Be [No. 194], (11-20) face
functional: r²SCAN
work function Φ: 4.15 eV
measured: Be (hcp, P63/mmc): work function 4.98 eV

In2N3Ti5 [No. 166], (01-12) face
functional: r²SCAN
work function Φ: 3.66 eV

GeSi7Ti4 [No. 2], (010) face
functional: r²SCAN
work function Φ: 4.18 eV

CuHf2Si4 [No. 63], (101) face
functional: GGA-PBEsol
work function Φ: 4.29 eV

CoSn [P63/mmc], (11-20) surface
functional: r²SCAN
work function Φ: 4.69 eV

CeCo3Cu2 [No. 191], (10-10) face
functional: RPBE
work function Φ: 3.11 eV

GeTh [No. 62], (211) face
functional: r²SCAN
work function Φ: 3.20 eV

GaMnV6 [No. 200], (210) face
functional: r²SCAN
work function Φ: 4.05 eV